Calculated properties

According to r²SCAN+rVV10, the ZrN(100)-supported Ta_2 cluster (bare support) (minimum-energy configuration found, non-reacted with the surface) (remark: this method missed its lab check) has an E<sub>b</sub> = [n E<sub>adatom</sub>/slab − E<sub>cluster</sub>/slab − (n − 1) E<sub>slab</sub>]/n of 1.01 eV, an E<sub>detach</sub> (one atom to an isolated adatom) of 2.03 eV, an energy per atom relative to the bulk metal of 2.48 eV and an E<sub>bind</sub> per atom, free-atom reference (positive = stable) of 5.83 eV.
At the ωB97X-D3(BJ) level, the reactant complex of the gas-phase abstraction Nb(CH3)3Cl2 + SiCl3 → Nb(CH3)3Cl + SiCl4 (doublet) shows an entropy change from the isolated reactants at 298 K and 1 bar of -147.8 J/(mol K), a sum of Hirshfeld charges on the atoms of the first reactant of 0.00 e and an integrated spin density on the atoms of reactant 1 of 0.05.
At the rev-vdW-DF2 level, a 6-atom Mn cluster on a free monolayer of MoS2, with one top S in 16 missing (lowest form found, unreacted with the surface) (remark: the same calculation in r2SCAN+rVV10 missed its lab check) shows an E<sub>bind</sub> per atom, free-atom reference (positive = stable) of 2.50 eV.
According to HSE06 (partly with r²SCAN force constants) + T-matrix, substitutional Al on the B site in boron nitride (BN) (F-43m) (charge-neutral) (remark: not checked against measurements) has a ν<sub>res</sub>, lowest resonant scattering frequency of phonons, sharp or broad, from phase shifts of 11 THz.
At the LAK on r²SCAN geometries level, an O atom (bonded to 3 Zn; to 4 Zn without the defect; 3.34 Å from the defect) at an O vacancy with one H 3.4 Å away (charge -1; as H on metal; the missing O was bonded to 1 Ga and 2 Zn; the metals nearest to the vacant site are Zn at 1.6 Å, Zn at 1.7 Å, Zn at 2.1 Å, Zn at 2.2 Å and Zn at 3.3 Å) in non-crystalline In–Ga–Zn oxide with [In]:[Ga]:[Zn] = 1:1:4 (remark: such values missed their lab check; a learned potential made the glass; it may ionize in a larger cell; metals trap two of the electrons, and in HSE06 such forms are almost never as stable as charge +1; includes a lasting rearrangement of the glass) shows a ¹⁷O quadrupole coupling constant (C_Q) of 3.97 MHz.
At the G0W0@ωB97X-D3(BJ)//ωB97X-D3(BJ) level, gaseous IrCp(C2H4)(CO) (name: carbonyl(cyclopentadienyl)(ethylene)iridium) (remark: not checked against measurements) shows a BE of occupied level 7 (levels counted from the highest, degeneracies grouped) of 12.6 eV, a BE of occupied level 8 (levels counted from the highest, degeneracies grouped) of 13.6 eV, a BE of occupied level 9 (levels counted from the highest, degeneracies grouped) of 14.1 eV, a BE of occupied level 10 (levels counted from the highest, degeneracies grouped) of 14.6 eV, a BE of occupied level 11 (levels counted from the highest, degeneracies grouped) of 14.8 eV and a BE of occupied level 12 (levels counted from the highest, degeneracies grouped) of 15.6 eV.
At the r2SCAN meta-GGA level, a Ga atom (bonded to 5 O; 3.43 Å from the defect) at interstitial H (charge +1; as a hydroxyl; nearest metals Ga at 2.3 Å, Ga at 2.8 Å, Ga at 2.9 Å, Zn at 2.9 Å and Ga at 3.1 Å) in non-crystalline Ga-Zn oxide of metal composition Ga:Zn = 5:1 (remark: such values missed their lab check; a learned potential made the glass) shows a ⁷¹Ga quadrupole coupling C_Q (eQV_zz/h) of 23.6 MHz and an asymmetry η<sub>Q</sub> of the quadrupole coupling tensor of 0.89.
According to HSE06 on r²SCAN geometries, a Zn atom (bonded to 5 O; to 4 O without the defect; 2.68 Å from the defect) at interstitial H (charge -1; as a hydroxyl; nearest metals In at 2.7 Å, Zn at 2.7 Å, Zn at 2.7 Å, Ga at 2.9 Å and Zn at 3.0 Å) in non-crystalline In–Ga–Zn oxide with [In]:[Ga]:[Zn] = 2:1:2 (remark: such values missed their lab check; a learned potential made the glass; metals trap two of the electrons, and in HSE06 such forms are almost never as stable as charge +1; includes a lasting rearrangement of the glass) has a C_Q (e²qQ/h) of ⁶⁷Zn of 27.5 MHz.
At the HSE06 hybrid DFT level, substitutional Zr on the In site next to interstitial O in c-indium oxide (ground-state configuration in each charge state) (remark: the pair may not be bound; not checked against measurements) shows a double donor level (2+/1+) above E<sub>v</sub> of 0.30 eV, a pressure coefficient of ε(+2/+1) − E<sub>V</sub> of -20 meV/GPa and a d[E<sub>C</sub> − ε(+2/+1)]/dP of 57 meV/GPa.
According to HSE06 hybrid DFT, a near-interfacial V_Si center in a Si<sub>4</sub>O<sub>5</sub>N<sub>2</sub>-on-Si(001) stack (0.6 Å into the Si from interface 2, at a site bonded to 2 O + 2 Si) (remark: one site in one model; shallow levels aren't counted; a nearby site is lower; a lower state of another sort isn't counted; the defect moves or rebonds away from this site; includes a wider rearrangement of the stack; its rebonding leaves an atom further out short of a bond) has a stable charge state at the Si VBM of 0.00 e.
According to r²SCAN+rVV10, a single In adatom on Pt(100) (remark: this method missed its lab check on barriers) has a surface migration energy by the hopping mechanism, easiest direction of 0.689 eV and an activation energy for adatom exchange with a surface atom of 0.656 eV.
At the r²SCAN molecular dynamics level, one impact of a neutral 25 eV Ar atom on α-cristobalite SiO2(101) with 2.4 OSiMe3 and 2.4 OH per nm² (incident along the normal, aimed at a point 0.1 Å from the highest Si atom, on a line that passes 0.87 Å from H 2.2 Å above the top and 1.28 Å from C 1.2 Å above the top, slab at 0 K, at the moment of the greatest force on the projectile) (remark: one trajectory, not a mean) shows a force acting on the projectile of 27.9 eV/Å, a projectile–nearest Si distance of 1.64 Å and a signed depth of the projectile from the uppermost host atom (positive downward) of -1.43 Å.
According to HSE06 hybrid DFT, substitutional Cd on the Ga site next to a missing P atom in gallium phosphide (GaP) (ground-state configuration in each charge state) (remark: the spin is unsure; not checked against measurements) has a minimum principal component of the elastic dipole tensor, charge state -2, Fermi level at the valence band maximum (positive for expansion) of -13.1 eV, an intermediate principal value of the elastic dipole tensor (positive = expansive) for charge state -2, Fermi level at the VBM of -11.3 eV and a maximum eigenvalue of the elastic dipole tensor P<sub>ij</sub> for q = -2 and E<sub>F</sub> = E<sub>VBM</sub> (positive = expansive) of 2.2 eV.
At the r2SCAN meta-GGA level, an interfacial As dangling bond (two Ga and one As back-bond) in Al2O3 on As-terminated GaAs(001) (1.2 Å into the GaAs from interface 1, the upper As-terminated (001) face of GaAs against Al2O3, total charge +1, reaction: As-H → bare As + H in a nearby bond) (remark: one path at one site in one model; a route with other bond changes is lower; the bonds that change differ from those named; more than one step, with one saddle converged; only H's modes are counted; not checked against measurements) shows a change in forward barrier height due to zero-point energy, for hydrogen of -0.111 eV, a zero-point energy of the transition state minus that of the reactant state, with deuterium of -0.079 eV, a zero-point vibrational energy correction to the reverse activation barrier, ordinary hydrogen (¹H) of -0.112 eV, a zero-point vibrational energy correction to the reverse activation barrier, deuterium isotope of -0.079 eV, a ZPE correction to ΔE<sub>rxn</sub> with ordinary hydrogen (protium) of 0.001 eV and a reaction-energy shift from zero-point motion for ²H of 0.000 eV.
At the HSE06 hybrid DFT level, a normal Hf-O bond near the interface of (001) monoclinic HfO<sub>2</sub> on amorphous SiO<sub>2</sub> (0.3 Å into the monoclinic HfO2 from interface 1, total charge 0, reaction: Hf-O + H2S → Hf-SH + H-O) (remark: one path at one site in one model; not checked against measurements) shows an activation energy of the forward reaction of 0.72 eV, a backward barrier of 0.55 eV and a ΔE = E<sub>final</sub> − E<sub>initial</sub> of 0.17 eV.
At the HSE06-D3//r²SCAN+rVV10 level, HCOOH/a-HfO<sub>2</sub> (6.7 F nm⁻²) (coverage 0.84 × 10¹⁴ cm⁻², molecular state) (remark: not checked against measurements; one small patch, and a learned potential made the glass; the surface is metastable, as it has a lower form; at best metastable, as a reacted form is lower in r2SCAN+rVV10; a bond of the surface opens) shows an E<sub>ads</sub> (negative for stable adsorption) of -1.55 eV.
According to r2SCAN meta-GGA, an O atom (bonded to 4 Zn; 1.87 Å from the defect) at an O vacancy (charge +2; the missing O was bonded to 4 Zn; nearest metals Zn at 1.5 Å, Zn at 1.9 Å, Zn at 2.8 Å, Zn at 2.9 Å and Zn at 3.0 Å) in non-crystalline In-Zn oxide of metal composition In:Zn = 1:3 (remark: not checked against measurements; a learned potential made the glass; includes a lasting rearrangement of the glass; without the cell's charged background, about 0.2 eV higher per unit of positive charge; with the core hole its sign may differ) has an O 1s binding energy shift in the initial-state approximation, relative to the O mean in the pristine film of 0.33 eV and an initial-state O 1s core-level binding energy shift relative to the same atom in the defect-free structure of 0.44 eV.
At the optB88-vdW on rev-vdW-DF2 geometries level, an ordered monolayer of the sulfonic acid C18H38O3S (R-SO3H → RSO3* + H*, R = octadecyl, H* on a surface anion) on bare tetragonal SrTiO3(001), SrO-ended (4.95 molecules per nm², 3 per cell) (remark: this kind of calculation missed its lab check; such changes were mostly too negative) shows a coating-induced vacuum level shift without band bending of 1.98 eV.
According to B3LYP-D4/C-PCM, the second transition state for Si-N bond cleavage in the silicon nitride cluster model Si(NH<sub>2</sub>)<sub>2</sub>(OH)-NHSiH<sub>3</sub> by H<sub>3</sub>PO<sub>4</sub> in water (6 further explicit waters, etchant at 1 mol/L, associative path; at this point: 2 H transfers) has an internuclear distance of the scissile Si–N bond to the leaving group of 1.749 Å and a magnitude of the unstable-mode frequency of 577 cm^-1.
At the level of a collision-limit estimate on CCSD(T)//PBE0-D3(BJ), the gas-phase reaction Ti(vinyl)(OMe)3 → Ti(OMe)3 + vinyl (remark: not checked against measurements) shows a log10 of an upper bound on the high-pressure rate constant in s⁻¹ at 200 °C of -11.1, a log10 of an upper bound on the high-pressure rate constant in s⁻¹ at 300 °C of -5.7 and a log10 of an upper bound on the high-pressure rate constant in s⁻¹ at 400 °C of -2.0.
At the r²SCAN+rVV10 on rescaled r²SCAN geometries level, an interstitial F atom in Ta<sub>4</sub>N<sub>5</sub> (I4/m) (most stable position, F coordination: 6 N + 3 Ta, F precursor: HF, by-product: H<sub>2</sub>) (remark: not checked against measurements) shows an energy of solution ΔE<sub>sol</sub> (ZPE not included) of 2.69 eV and a solution energy including r2SCAN zero-point energy of 2.65 eV.
At the harmonic transition-state theory on RPBE//rev-vdW-DF2 level, the reaction Ti(N(CH3)2)2Cl2* + SiCl3* → Ti(N(CH3)2)2Cl* + SiCl4* on Si/Ti-terminated Ti5Si3(0001) (remark: the program warned about an electronic state; the barrier may be far too high, as the path may not begin at the reactant's lowest pose; further bonds break past the saddle) shows a base-10 logarithm of the per-site forward rate constant in s⁻¹ at 200 °C and unit coverages of -8.6, a base-10 logarithm of the per-site forward rate constant in s⁻¹ at 300 °C and unit coverages of -4.9, a base-10 logarithm of the per-site forward rate constant in s⁻¹ at 400 °C and unit coverages of -2.3 and a log10 of the reverse reaction rate per site in s⁻¹ at unit coverages and 300 °C of 2.0.
According to PBEsol on r²SCAN geometries, Rh diffusion via vacancies in molybdenum monocarbide (MoC) (P-6m2) (at a Mo lattice site with a paired Mo vacancy, rich limits bounded by the pure elements or by spontaneously forming vacancies, no competing compounds included) (remark: the same calculation in r2SCAN missed its lab check; diffusion in real samples may be far faster) has a Q with thermal equilibrium vacancies (Mo-rich limit) of 9.33 eV and a Q with thermal equilibrium vacancies (C-rich limit) of 8.88 eV.
At the rev-vdW-DF2 + harmonic transition-state theory level, inward migration of boron at the Al/Rh-terminated (110) surface of RhAl (1.3 × 10¹⁴ B atoms/cm², from the preferred adsorption site to the preferred site up to 2.15 Å below the surface) (remark: not checked against measurements; run without spin, though it may be magnetic) shows a log₁₀ k (T = 200 °C, k in s⁻¹) of 2.9, a log₁₀ k (T = 300 °C, k in s⁻¹) of 4.6 and a log₁₀ k (T = 400 °C, k in s⁻¹) of 5.8.
At the HSE06 ΔSCF on r²SCAN+rVV10 geometries level, a surface Zr atom (bonded to 6 O, and to F of the adsorbate; 1.1 Å below the adsorbate-free surface's top heavy atom) beside intact adsorbed CHF3 on bare m-ZrO<sub>2</sub>(-111) surface (adsorbate coverage of 0.75 per nm²) (remark: its lab check passed, but had no case like this; less sure for a transition metal in a compound) shows a Zr 3d5/2 chemical shift referenced to the substrate's own Zr 3d5/2 line of 0.23 eV.
According to r²SCAN-D4/SMD//B3LYP-D4, Al–N bond cleavage in AlCl2(H2O)-NH2 (a cluster model of AlN) by OH⁻ in aqueous solution (3 further explicit waters, etchant at 1 mol/L, hydrolysis) (remark: this method missed its lab check; the change with temperature is unreliable; the metal has fewer neighbors than in many solids, so may react far more easily than its film; the metal may hold too few waters; ωB97M-V's barriers on metals are below measured ones) has a log₁₀(k<sub>TST</sub>/s⁻¹) per bond (80 °C, [etchant] = 1 M) of 8.4.
At the rev-vdW-DF2 level, the reaction HfH(NH)Cl* → HfH(NH)* + Cl* on Hf/N-terminated HfN(100) (remark: this method missed its lab check) shows an E<sub>TS</sub> − E<sub>IS</sub>, with the adsorbed reactant as initial state of 0.99 eV.
According to r2SCAN meta-GGA, interstitial H next to interstitial H in zinc-blende CdTe (F-43m) (charge 0, D2d symmetry, local vibrational mode: the highest of 5, mainly a stretch of H-H) has an isotope shift of the harmonic frequency on replacing both H atoms of the defect with D of -1242.6 cm^-1 and a H/D wavenumber ratio in the harmonic approximation on deuteration of both of the defect's hydrogen atoms of 1.414.
According to r²SCAN ΔSCF, Pt on Ti's site in rutile TiO2 (P42/mnm) (charge -2, atom: Pt with 6 O at 2.02 to 2.05 Å, part of the defect) (remark: such values missed their lab check, which had only other elements; the ground state's spin is unsure; less sure, as charge may have moved towards the hole) has a ΔE<sub>B</sub>(Pt 4f) relative to Pt_Ti (q = 0) of -2.20 eV and a final-state screening term in ΔE<sub>B</sub>(Pt 4f) relative to Pt_Ti(q = 0) of -0.98 eV.
At the r²SCAN+rVV10 level, sphalerite-structure Al<sub>0.67</sub>Sc<sub>0.33</sub>N:(Zn,Ti) with 2.08 at.% Zn and 2.08 at.% Ti relative to all cations (0 GPa, Al<sub>30</sub>Sc<sub>16</sub>TiZnN<sub>48</sub> quasirandom supercell, single configuration) (remark: not checked against measurements) shows an energy difference from the wurtzite phase, E − E<sub>wurtzite</sub> of 108.9 meV per formula unit.
According to r2SCAN meta-GGA, a free-standing 0.44 nm thick (110) film of Ru<sub>2</sub>Al<sub>3</sub> (I4/mmm) (2-monolayer film, J ∥ [1-10], 300 K) (remark: not checked against measurements; magnetic here, unlike the bulk, perhaps spuriously; functionals differ widely on its moments) has a ballistic Landauer conductance per unit width at μ − E<sub>F</sub> = -0.2 eV of 5.19 G₀/nm, a ballistic Landauer conductance per unit width at μ − E<sub>F</sub> = -0.1 eV of 4.83 G₀/nm, a ballistic Landauer conductance per unit width at μ − E<sub>F</sub> = +0.1 eV of 4.75 G₀/nm and a ballistic Landauer conductance per unit width at μ − E<sub>F</sub> = +0.2 eV of 4.71 G₀/nm.
According to HSE06 ΔSCF, a Ga atom (bonded to 3 N at 1.94 to 1.97 Å; 1.9 Å from the defect's centre; 4.0 Å into the GaN from the interface at the N face (000-1) of GaN) at an N vacancy (charge +1; 3.3 Å into the GaN from the interface at the N face (000-1) of GaN) in a stack of Si<sub>3</sub>N<sub>4</sub> on polar GaN surfaces (remark: atoms' shifts narrowly missed their lab check; one small model of the interface) has a Ga 2p core-level shift relative to the mean binding energy inside defect-free GaN of 0.50 eV.